DFT results

At the r2SCAN with HSE06 band edges level, an IrGa contact on diamond(110) (remark: this method failed its lab check) shows an electron barrier of 4.32 eV and a hole barrier of 0.98 eV.
At the r2SCAN+rVV10 level, I-42m V3S(110) on P4/mmm TiAlN2(110) [rock salt (100)] shows a work of separation of 2.05 J/m², a shortest distance across of 2.04 Å and a contact potential of 1.14 eV.